Calculated properties

Formula	Space group	Case	Theory	DOS within ~0.4 eV of EF [states/eV per atom]
famatinite Cu3SbS4	I-42m	As dopant on a Sb site (As_Sb), substitution level 1/4	r²SCAN	0.260
Nb3AsP2	Imm2	Pb dopant on an As site (Pb_As) (site 2 of 2), 25% Pb substitution	LAK	0.293